DFT-PBEsol run on TaTiSi in I4/mmm finished: elastic constant C33 = 363.3 GPa, elastic constant C44 = 101.3 GPa, Poisson's ratio (Hill average) = 0.292, longitudinal speed of sound in a polycrystal = 5.742 km/s, transverse speed of sound in a polycrystal = 3.113 km/s, elastic Debye temperature = 416.7 K
DFT-PBEsol run on Nb2W5 in R-3m finished: elastic constant C33 = 424.1 GPa, elastic constant C44 = 133.7 GPa, Poisson's ratio (Hill average) = 0.308, longitudinal speed of sound in a polycrystal = 5.230 km/s, transverse speed of sound in a polycrystal = 2.753 km/s, elastic Debye temperature = 362.7 K